Calculated properties

monoclinic Cs2KMn3F12 (C2/c)
functional: r2SCAN+U and HSE06
highest LO frequency of the IR-active modes: 694 cm^-1